We ran r2SCAN on HfTi4N4 (I4/m) and found that its C_abs/V of a small sphere in water (400–700 nm) is 22 μm²/μm³ and its C_abs/V of a small sphere in water (700–1350 nm) is 4.5 μm²/μm³.
We ran r2SCAN on MgNiSn (Pnma) and found that its C_abs/V of a small sphere in water (400–700 nm) is 19 μm²/μm³ and its C_abs/V of a small sphere in water (700–1350 nm) is 6.6 μm²/μm³.
When MnPtCuZn (F-43m) is calculated with r2SCAN, the C_abs/V of a small sphere in water (400–700 nm) is 14 μm²/μm³ and the C_abs/V of a small sphere in water (700–1350 nm) is 4.8 μm²/μm³.
When AgZn2Al (Pmm2) is calculated with r2SCAN, the C_abs/V of a small sphere in water (400–700 nm) is 6.5 μm²/μm³ and the C_abs/V of a small sphere in water (700–1350 nm) is 2.1 μm²/μm³.
We ran r²SCAN+rVV10 on Sn4SbAsTe2 (P2/m) and found that its C_abs/V of a small sphere in water (400–700 nm) is 7.9 μm²/μm³ and its C_abs/V of a small sphere in water (700–1350 nm) is 2.9 μm²/μm³.
When Y3Ir2Sn4 (C2/m) is calculated with r2SCAN, the C_abs/V of a small sphere in water (400–700 nm) is 14 μm²/μm³ and the C_abs/V of a small sphere in water (700–1350 nm) is 5.6 μm²/μm³.
We ran r2SCAN on HfNiAl3 (Pnma) and found that its C_abs/V of a small sphere in water (400–700 nm) is 12 μm²/μm³ and its C_abs/V of a small sphere in water (700–1350 nm) is 4.6 μm²/μm³.
When Li2ZrSnSe4 (P2/m) is calculated with r2SCAN, the C_abs/V of a small sphere in water (400–700 nm) is 9.1 μm²/μm³ and the C_abs/V of a small sphere in water (700–1350 nm) is 1.8 μm²/μm³.
When Hf2S (P63/mmc) is calculated with r2SCAN, the C_abs/V of a small sphere in water (400–700 nm) is 15 μm²/μm³ and the C_abs/V of a small sphere in water (700–1350 nm) is 3.9 μm²/μm³.
We ran r2SCAN on Ti5Ru4Cu (P4/mmm) and found that its C_abs/V of a small sphere in water (400–700 nm) is 7.5 μm²/μm³ and its C_abs/V of a small sphere in water (700–1350 nm) is 3.8 μm²/μm³.
We ran r2SCAN on FeCoB (Fmmm) and found that its C_abs/V of a small sphere in water (400–700 nm) is 13 μm²/μm³ and its C_abs/V of a small sphere in water (700–1350 nm) is 4.5 μm²/μm³.
We ran r2SCAN on LaAg3Zn2 (Cmcm) and found that its C_abs/V of a small sphere in water (400–700 nm) is 23 μm²/μm³ and its C_abs/V of a small sphere in water (700–1350 nm) is 4.6 μm²/μm³.
When NH4Te2·NH3 (P1) is calculated with r²SCAN+rVV10, the C_abs/V of a small sphere in water (400–700 nm) is 9.3 μm²/μm³ and the C_abs/V of a small sphere in water (700–1350 nm) is 8.4 μm²/μm³.
We ran r2SCAN on Y3Ag (Immm) and found that its C_abs/V of a small sphere in water (400–700 nm) is 23 μm²/μm³ and its C_abs/V of a small sphere in water (700–1350 nm) is 8.0 μm²/μm³.
We ran r2SCAN on BaAg2Al3 (C2/m) and found that its C_abs/V of a small sphere in water (400–700 nm) is 15 μm²/μm³ and its C_abs/V of a small sphere in water (700–1350 nm) is 3.9 μm²/μm³.
When Ag3In2Ga2 (C2/m) is calculated with r2SCAN, the C_abs/V of a small sphere in water (400–700 nm) is 9.6 μm²/μm³ and the C_abs/V of a small sphere in water (700–1350 nm) is 3.0 μm²/μm³.
We ran r2SCAN on CePtAl5 (P4/mmm) and found that its C_abs/V of a small sphere in water (400–700 nm) is 15 μm²/μm³ and its C_abs/V of a small sphere in water (700–1350 nm) is 5.3 μm²/μm³.
When MgCuAl (Cmcm) is calculated with r2SCAN, the C_abs/V of a small sphere in water (400–700 nm) is 10 μm²/μm³ and the C_abs/V of a small sphere in water (700–1350 nm) is 4.0 μm²/μm³.
We ran r2SCAN on Mg3Pd4Zn4 (I4/mmm) and found that its C_abs/V of a small sphere in water (400–700 nm) is 31 μm²/μm³ and its C_abs/V of a small sphere in water (700–1350 nm) is 2.0 μm²/μm³.
We ran r2SCAN on C14 FeBe2 (P63/mmc) and found that its C_abs/V of a small sphere in water (400–700 nm) is 14 μm²/μm³ and its C_abs/V of a small sphere in water (700–1350 nm) is 5.1 μm²/μm³.
When La3Pd3Ge8 (C2/m) is calculated with r2SCAN, the C_abs/V of a small sphere in water (400–700 nm) is 15 μm²/μm³ and the C_abs/V of a small sphere in water (700–1350 nm) is 5.1 μm²/μm³.
When Nb5SnB2 (I4/mcm) is calculated with r2SCAN, the C_abs/V of a small sphere in water (400–700 nm) is 12 μm²/μm³ and the C_abs/V of a small sphere in water (700–1350 nm) is 4.2 μm²/μm³.
When Zr2CuAg (Pmma) is calculated with r2SCAN, the C_abs/V of a small sphere in water (400–700 nm) is 12 μm²/μm³ and the C_abs/V of a small sphere in water (700–1350 nm) is 4.3 μm²/μm³.
We ran r2SCAN on Y5Ni2Te (I4/mcm) and found that its C_abs/V of a small sphere in water (400–700 nm) is 21 μm²/μm³ and its C_abs/V of a small sphere in water (700–1350 nm) is 6.3 μm²/μm³.
When FePt4Ag (P4/mmm) is calculated with r2SCAN, the C_abs/V of a small sphere in water (400–700 nm) is 14 μm²/μm³ and the C_abs/V of a small sphere in water (700–1350 nm) is 3.1 μm²/μm³.
We ran r2SCAN on SrCo4Al8 (I4/mmm) and found that its C_abs/V of a small sphere in water (400–700 nm) is 13 μm²/μm³ and its C_abs/V of a small sphere in water (700–1350 nm) is 5.7 μm²/μm³.
When CaZr2H7 (I4mm) is calculated with r2SCAN, the C_abs/V of a small sphere in water (400–700 nm) is 23 μm²/μm³ and the C_abs/V of a small sphere in water (700–1350 nm) is 8.5 μm²/μm³.
We ran r²SCAN+rVV10 on Sn4AsTeSe2 (P2/m) and found that its C_abs/V of a small sphere in water (400–700 nm) is 8.3 μm²/μm³ and its C_abs/V of a small sphere in water (700–1350 nm) is 1.5 μm²/μm³.
We ran r2SCAN on Y3MgRh2 (P4/mmm) and found that its C_abs/V of a small sphere in water (400–700 nm) is 23 μm²/μm³ and its C_abs/V of a small sphere in water (700–1350 nm) is 8.0 μm²/μm³.
When Y3Pt7Ag2 (R-3m) is calculated with r2SCAN, the C_abs/V of a small sphere in water (400–700 nm) is 15 μm²/μm³ and the C_abs/V of a small sphere in water (700–1350 nm) is 4.5 μm²/μm³.
We ran r2SCAN on Cu3Zn2Al2 (R-3m) and found that its C_abs/V of a small sphere in water (400–700 nm) is 19 μm²/μm³ and its C_abs/V of a small sphere in water (700–1350 nm) is 2.4 μm²/μm³.
When Pd5Au2Zn2 (C2/m) is calculated with r2SCAN, the C_abs/V of a small sphere in water (400–700 nm) is 19 μm²/μm³ and the C_abs/V of a small sphere in water (700–1350 nm) is 4.5 μm²/μm³.